According to r2SCAN meta-GGA, the monoclinic Sr4AlNbO8(100) surface (#14) (outermost layer Sr, subsurface O, from the bulk band edges) has an EA of -0.12 eV.